Simulation summary

Crystal  Case  Theory  Remark  Result
capture of a free electron by vapor-phase InCl3(PH3) with dissociation to InCl3⁻ + PH3  -  ωB97M-V//ωB97X-D3(BJ)  not checked against measurements  0 K thermochemical threshold energy -1.75 eV
gaseous SF5Cl  name: chloropentafluorosulfur  ωB97M-V//ωB97X-D3(BJ)  -  Cl 3p contribution to the hole orbital after ionisation without geometry relaxation 90 %; F 2p contribution to the hole orbital after ionisation without geometry relaxation 9 %; √⟨r²⟩ of the orbital emptied upon vertical ionization 1.3 Å
W(110)/a-Al2O3/W(110) stack  interface no. 1  LAK  one small model of the interface; the same calculation in HSE06 failed its lab check on electron barriers  E_F − E_VBM of the oxide 3.28 eV
reaction Ir(EtCp)(CO)2(g) + 1/4 O2(g) → Ir(s) + cyclo[C(CHCH3)CHCHCHCH](g) + 2 CO(g) + 1/2 H2O(g)  -  CCSD(T) with measured sublimation enthalpies  -  ΔH_rxn(298 K) 0.82 eV